| Formula | Symmetry | Method | Result |
|---|---|---|---|
| MgRhOsO6 | P42nm | DFT-r2SCAN | cohesive energy with spin-orbit coupling 5.02 eV/atom |
| HfMoCr4 | F-43m | DFT-r2SCAN | states at the Fermi level per eV per atom of its element (Hf 5d) 0.50; states at the Fermi level per eV per atom of its element (Mo 4d) 0.75; states at the Fermi level per eV per atom of its element (Cr 3d) 0.90 |
| Mn2FeRh | I-4m2 | DFT-r2SCAN | mean Bader basin volume (Mn) 11.8 Å³; mean Bader basin volume (Fe) 12.3 Å³; mean Bader basin volume (Rh) 18.3 Å³ |
| Rb3BaMg2F9 | P-3m1 | DFT-r2SCAN | mean Bader charge (Rb) 0.90 e; mean Bader charge (Ba) 1.69 e; mean Bader charge (Mg) 1.79 e; mean Bader charge (F) -0.89 e |
| Ta4NiRh | I422 | DFT-r2SCAN | nearest neighbours (Ni–Rh) 2.50 Å; nearest neighbours (Ta–Ni) 2.66 Å |
| YScNiIr | F-43m | DFT-r2SCAN | unscreened plasma energy of free electrons 5.46 eV; lowest plasmon 12.61 eV; plasmonic quality −ε1/ε2 at 633 nm 0.35; sunlight absorbed by an opaque piece 42 %; daylight through a 10 nm film 45 %; mean interband ε2 from 800 to 2500 nm 31 |
| BiCrWO6 | P42nm | r2SCAN+U | volume 12.3 Å³ per atom |
| LaIrGe | Pnma | DFT-r2SCAN | interband ε2 (0.5 eV) 63; interband ε2 (0.75 eV) 60; interband ε2 (1 eV) 49; interband ε2 (1.25 eV) 29; interband ε2 (1.5 eV) 17; interband ε2 (2 eV) 14 |
| BaRu2O6 | Pbam | DFT-HSE06 | calculated band gap 1.68 eV |
| CsNa2VO4 | I-42m | DFT-r2SCAN | quadrupole coupling size (Na) 4.01 MHz; highest NQR line (Na) 2.01 MHz; field gradient Vzz (V) -1.69 ×10²¹ V/m²; field gradient's asymmetry (V) 0.00; quadrupole coupling size (V) 2.12 MHz; highest NQR line (V) 0.455 MHz |
| SrSnF6 | R-3 | DFT-HSE06 | calculated least direct gap 8.12 eV; calculated band gap with spin-orbit coupling 8.11 eV; calculated least direct gap with spin-orbit coupling 8.11 eV |
| KLiGa2H8 | R-3 | DFT-r2SCAN | energy above hull 11 meV/atom; cohesive energy 2.43 eV/atom; density 2.08 g/cm³ |